DFT results

Calculations on the gas-phase ion-pair formation e⁻ + GaF3(thf) → GaF3⁻ + THF⁺ + e⁻ (thf: tetrahydrofuran) with r²SCAN-D4//ωB97X-D3(BJ) (remark: not checked against measurements) yield a thermochemical onset at 0 K of 8.43 eV. With ωB97M-V//ωB97X-D3(BJ), we obtain for the gas-phase dissociative ionization e⁻ + AlMe2(OiPr) → AlMe(OiPr) + CH3⁺ + 2 e⁻ (remark: not checked against measurements) a thermochemical onset at 0 K of 13.37 eV. Calculations on the gas-phase dissociative ionization e⁻ + GeMe2(tBu) → GeMe(tBu)⁺ + CH3 + 2 e⁻ with PBE0-D3(BJ)//ωB97X-D3(BJ) (remark: not checked against measurements) yield a thermochemical onset at 0 K of 9.43 eV. Calculations on the gas-phase electron-impact dissociative ionization e + SnCl3(NCO) → SnCl3⁺ + NCO + 2e with B2GP-PLYP-D3(BJ)//ωB97X-D3(BJ) (remark: not checked against measurements) yield a thermochemical onset at 0 K of 12.27 eV. Calculations on the gas-phase dissociative electron attachment e⁻ + HfCpBr3 → HfBr3 + Cp⁻ with PBE0-D3(BJ)//ωB97X-D3(BJ) (remark: not checked against measurements) yield a thermochemical onset at 0 K of 2.76 eV. With PBE0-D3(BJ)//ωB97X-D3(BJ), we obtain for the gas-phase dissociative ionization e⁻ + Ru(allyl)I(CO)3 → Ru(allyl)(CO)3 + I⁺ + 2 e⁻ (remark: not checked against measurements; includes a large, rough spin-orbit shift) a thermochemical onset at 0 K of 12.80 eV. Calculations on the gas-phase dissociative electron attachment e⁻ + Sn(tBu)(NMe2)2 → Sn(tBu)(NMe2)⁻ + NMe2 with B2GP-PLYP-D3(BJ)//ωB97X-D3(BJ) (remark: not checked against measurements) yield a thermochemical onset at 0 K of 0.59 eV. Calculations on dissociative electron attachment to gas-phase InF2(NH2) forming NH2⁻ and InF2 with CCSD(T)//ωB97X-D3(BJ) (remark: not checked against measurements) yield a thermochemical onset at 0 K of 2.24 eV. Calculations on the SnCl2 + Br⁺ + 2e⁻ channel in the electron ionization of gas-phase SnCl2Br with CCSD(T)//ωB97X-D3(BJ) (remark: not checked against measurements) yield a thermochemical onset at 0 K of 12.93 eV. With B2GP-PLYP-D3(BJ)//ωB97X-D3(BJ), we obtain for the gas-phase dissociative ionization e⁻ + Rh(acac)(cod) → Rh(cod) + acac⁺ (rearranged) + 2 e⁻ (acac: acetylacetonato, cod: 1,5-cyclooctadiene) (remark: not checked against measurements) a thermochemical onset at 0 K of 12.83 eV. With B2GP-PLYP-D3(BJ)//ωB97X-D3(BJ), we obtain for the P(OH)2 + O⁺ + 2e⁻ channel in the electron ionization of gas-phase PO(OH)2 (remark: not checked against measurements) a thermochemical onset at 0 K of 19.00 eV. Calculations on the gas-phase dissociative electron attachment e⁻ + AuCl(CNMe) → Au(CNMe) + Cl⁻ (CNMe: methyl isocyanide) with B2GP-PLYP-D3(BJ)//ωB97X-D3(BJ) (remark: not checked against measurements) yield a thermochemical onset at 0 K of 1.28 eV. Calculations on the gas-phase dissociative ionization e⁻ + Te(iPr)F → TeF + iPr⁺ + 2 e⁻ with ωB97M-V//ωB97X-D3(BJ) (remark: not checked against measurements) yield a thermochemical onset at 0 K of 9.37 eV. Calculations on ion-pair dissociation of gaseous ScBr into Sc⁺ and Br⁻ by electron impact with CCSD(T)//ωB97X-D3(BJ) (remark: not checked against measurements; a ground state's spin is unsure) yield a thermochemical onset at 0 K of 6.99 eV. With ωB97M-V//ωB97X-D3(BJ), we obtain for the gas-phase dissociative ionization e⁻ + CaMe2 → CaMe + CH3⁺ + 2 e⁻ (remark: not checked against measurements) a thermochemical onset at 0 K of 11.99 eV. With CCSD(T)//ωB97X-D3(BJ), we obtain for the dissociative attachment process e + MnCl2 → Cl⁻ + MnCl in the gas phase (remark: not checked against measurements) a thermochemical onset at 0 K of 0.98 eV. With B2GP-PLYP-D3(BJ)//ωB97X-D3(BJ), we obtain for the gas-phase ion-pair formation e⁻ + Si(iPr)Cl3 → SiCl3⁻ + iPr⁺ + e⁻ (remark: not checked against measurements) a thermochemical onset at 0 K of 8.17 eV. With r²SCAN-D4//ωB97X-D3(BJ), we obtain for the gas-phase dissociative electron attachment e⁻ + Ir(Me-amd)(CO)2 → Ir(Me-amd)(CO)⁻ (rearranged) + CO (Me-amd: N,N'-dimethylacetamidinato) (remark: not checked against measurements) a thermochemical onset at 0 K of 1.80 eV. With PBE0-D3(BJ)//ωB97X-D3(BJ), we obtain for the gas-phase dissociative electron attachment e⁻ + Mg(thd)2 → Mg(thd) + thd⁻ (thd: 2,2,6,6-tetramethyl-3,5-heptanedionato) (remark: not checked against measurements) a thermochemical onset at 0 K of 2.59 eV. Calculations on the gas-phase ion-pair formation e⁻ + TiCpH3 → TiH3⁺ (rearranged) + Cp⁻ + e⁻ with r²SCAN-D4//ωB97X-D3(BJ) (remark: not checked against measurements) yield a thermochemical onset at 0 K of 9.49 eV. Calculations on the gas-phase electron-impact dissociative ionization e + WCl5(OH) → WCl5⁺ + OH + 2e with r²SCAN-D4//ωB97X-D3(BJ) (remark: not checked against measurements) yield a thermochemical onset at 0 K of 11.45 eV. Calculations on the gas-phase dissociative electron attachment e⁻ + NbOF2 → NbOF⁻ + F with CCSD(T)//ωB97X-D3(BJ) (remark: not checked against measurements; some of this molecule's thresholds have a large triples correction; a ground state's spin is unsure) yield a thermochemical onset at 0 K of 4.97 eV. Calculations on the gas-phase dissociative electron attachment e⁻ + MoHCl3 → MoCl3⁻ + H with B2GP-PLYP-D3(BJ)//ωB97X-D3(BJ) (remark: not checked against measurements) yield a thermochemical onset at 0 K of -0.02 eV. Calculations on the gas-phase dissociative ionization e⁻ + CHFI → CFI + H⁺ + 2 e⁻ with B2GP-PLYP-D3(BJ)//ωB97X-D3(BJ) (remark: not checked against measurements) yield a thermochemical onset at 0 K of 16.97 eV.